DFT results

Crystal & System & Theory & Remark & Core-level F 1s binding-energy shift relative to F bonded to Ta in gaseous TaF5, a mean over 5 such atoms [eV] & Initial-state contribution to the F 1s core-level shift relative to F bonded to Ta in gaseous TaF5, a mean over 5 such atoms [eV] & CLS_FS of F 1s with respect to F bonded to Ta in gaseous TaF5, a mean over 5 such atoms [eV] \\
\hline
hydroxylated monoclinic HfO2(-111), with 2.3 terminal OH and 2.3 bridging OH per nm² & F atom (bonded to Ta, and to Hf of the surface; F-Ta 2.19 Å, F-surface Hf 2.10 Å) of intact adsorbed TaF5, coverage 0.76 per nm² & r2SCAN ΔSCF on r2SCAN+rVV10 geometries & not checked against measurements; partly dissociated, with a bond stretched by over 18%; a bond of the surface opens & -3.01 & -1.50 & -1.51 \\